First-principles data

formula & symmetry & case & theory & remark & result \\
\hline
Co$_2$Al$_3$ & #12 & (100) facet, 14.8 Å slab & GGA-PBEsol & doubtful: the cells may differ in a second way, such as a distortion that only some of them made, so their differences needn't come from the stated change & density of states N(E) averaged over approximately E$_F$ ± 0.2 eV 0.560 states/eV per atom \\
In$_3$AsSb$_2$ & #119 & (100) facet, 9.1 Å slab & LAK & - & conduction band minimum below the vacuum level 3.78 eV \\